Computed values

formula, functional, remark, result
fluorine diffusion along the (10-12)[1-210] symmetric tilt grain boundary in hexagonal close-packed ruthenium, r2SCAN, this method missed its lab check, energy of substitutional F relative to the lowest-energy F configuration there 0.00 eV; energy difference between the substitutional F–vacancy pair on Ru sites and the most stable state of F there 0.45 eV; energy difference between interstitial F and the most stable state of F there 0.41 eV
F diffusion along the Σ5 (001) twist grain boundary in fcc Ir, PBEsol, the same calculation in r2SCAN missed its lab check, energy of substitutional F relative to the lowest-energy F configuration there 0.00 eV; energy difference between the substitutional F–vacancy pair on Ir sites and the most stable state of F there 0.54 eV; energy difference between interstitial F and the most stable state of F there 1.16 eV
F diffusion along the Σ5 (001) twist grain boundary in bcc W, RPBE, the same calculation in r2SCAN missed its lab check, energy of substitutional F relative to the lowest-energy F configuration there 0.30 eV; energy difference between interstitial F and the most stable state of F there 0.00 eV